FePV in No. 194 by r2SCAN => formation energy from the elements -0.34 eV/atom